DFT results

With harmonic transition-state theory on RPBE//rev-vdW-DF2, we obtain for the dissociation of adsorbed CH3C(CH)O into adsorbed CH3CCH and O on Mo(110) a log10 of the rate constant of the forward reaction in s⁻¹ at 200 °C of 11.2, a log10 of the rate constant of the forward reaction in s⁻¹ at 300 °C of 11.5, a log10 of the rate constant of the forward reaction in s⁻¹ at 400 °C of 11.7 and a log10 of the reverse rate constant in s⁻¹ at 300 °C, per site at unit coverages of -8.3.